{"compound": "Ta3N5", "space_group": "Cmcm", "system": "interstitial F", "method": "r2SCAN", "remark": "the guest may have taken a host atom's site", "Bader charge of the F atom (defect charge +5) [e]": -0.79}